Simulation summary

[r2SCAN+U] monoclinic KLuMnWO6 in P2_1: volume = 12.4 Å³/atom
[r2SCAN] Ti4TaC5 in I4/m: volume = 10.3 Å³/atom
[r2SCANh] trigonal BiGeTe3 in P-31m: volume = 35.7 Å³/atom
[r2SCAN] orthorhombic Zr3Fe4Si4 in Immm, (121)-oriented surface: surface energy = 1.88 J/m2